{"compound": "LuSbO₃", "space_group": "R3m", "method": "PBEsol+D3(BJ)", "V/N [Å3/atom]": 16}
{"compound": "PbB₂SnO₆", "space_group": "R3̄", "method": "DFT (PBEsol)", "frequency of the lowest Γ-point optical mode (negative values denote imaginary frequencies) [cm^-1]": 84.60, "mean electronic dielectric constant ε_∞": 4.017, "mean long-wavelength refractive index": 2.004, "signed birefringence (n_ε − n_ω)": -0.108}